Calculated properties

hybrid DFT (HSE06) gives trigonal LiY₂AgTe₄ (P3m1) a computed E_g (direct) of 2.29 eV.

hybrid DFT (HSE06) predicts that tetragonal Ba₂Cu₃O₆ (P4₂2₁2) has a computed E_g (direct) of 1.94 eV.

hybrid DFT (HSE06) gives trigonal Y₂AgGaO₅ (P31m) a computed E_g (direct) of 3.84 eV.

r²SCAN+D4 predicts that V2W3O14 (R-3m) has a computed E_g (direct) of 1.57 eV.

hybrid DFT (HSE06) gives monoclinic P₂O₃ (P2₁/c) a computed E_g (direct) of 5.19 eV.

hybrid DFT (HSE06) gives orthorhombic Ba₃Ga₂N₄ (Pnna) a computed E_g (direct) of 2.74 eV.

When Sr2MgWO6 (I4/m) is measured, the optical gap is 3.6 eV (onset of absorption, approximate). hybrid DFT (HSE06) gives Sr2MgWO6 (I4/m) a computed E_g (direct) of 4.51 eV.

hybrid DFT (HSE06) gives hexagonal CsRb₃V₄F₁₂ (P6₃/mmc) a computed E_g (direct) of 3.66 eV, a calculated density of 4.06 g/cm³ and a ΔE vs. competing phases of 31 meV atom⁻¹.

hybrid DFT (HSE06) gives SrAc2O4 (I-42d) a computed E_g (direct) of 5.41 eV.

hybrid DFT (HSE06) gives hexagonal SrSi₄O₉ (P6̄c2) a computed E_g (direct) of 6.57 eV.

r²SCAN+rVV10 predicts that orthorhombic WCl₂F₂ (Immm) has a computed E_g (direct) of 0.46 eV.

HSEsol predicts that tetragonal Al₂WO₆ (P4₂/mnm) has a computed E_g (direct) of 3.10 eV, a bandgap calculated with spin–orbit coupling (SOC) of 3.09 eV, a calculated density of 6.54 g/cm³ and a ΔE vs. competing phases of 23 meV atom⁻¹.